According to r2SCAN, Zn-Mo co-doped wurtzite AlN with 37.5% Zn and 12.5% Mo on the cation sites (unstressed, disorder represented by a single Al$_{24}$Zn$_{18}$Mo$_6$N$_{48}$ quasirandom cell) (remark: not checked against measurements; only r2SCAN+rVV10 found the lowest electronic state; an electronic state is unsure) has an a lattice parameter of 3.208 Å and a c of 5.116 Å.